Calculated properties

GGA-PBE predicts that a (001)-oriented surface of B27 FeB (7.9 Å thick) has a magnetic moment per atom of 0.83 μ_B/atom.